HfPd4Zn in F-43m
functional: DFT-PBEsol
bulk modulus B: 178 GPa

Cd2Hg4Se3S3 in P1
functional: M06-SX
calculated E_g (direct): 0.767 eV

Ba5SrLa2In8 in I4/mmm, -1% biaxial strain in the (100) plane
functional: DFT-HSE06
mean density of states in a window of roughly ±0.4 eV centred on E_F: 0.535 states/eV per atom
E_strain: 1.762 meV atom⁻¹
⟨σ_∥⟩ (tension positive): -0.780 GPa

Ba2ZnO3 in Immm
functional: DFT-r2SCAN
average electron effective mass: 0.61 m_0

GdPt3Ge in P4mm
functional: DFT-HSE06
bulk modulus B: 134 GPa

BaYNaSe3 in Cmcm
functional: GW (G0W0 from r²SCAN)
calculated E_g (direct): 3.066 eV

AgNi6Au in P4/mmm
functional: PET-OMat-S (machine-learned potential)
remark: without LO-TO splitting
ω_max(Γ): 253 cm-1

Li4MnVP3O12 in P1
functional: DFT-HSE06
largest atomic spin magnetic moment: 4.608 Bohr magnetons

TiNiCo6 in P4/mmm, P4/mmm-ordered, unlike-pair fraction 67%
functional: DFT-PBEsol
calculated band gap E_g: 0.00 eV

ZrIr3Ga2 in P4/mmm, under 5 GPa
functional: DFT-HSE06
remark: doubtful
elastic modulus C11: 450.7 GPa
elastic modulus C12: 136.6 GPa

cyclohexaselenium (selenium)
functional: PBEsol+D3+SOC
average electron effective mass: 0.53 m_0

PuAl in P4/mmm
functional: DFT-PBEsol
formation energy from the elements: -0.38 eV/atom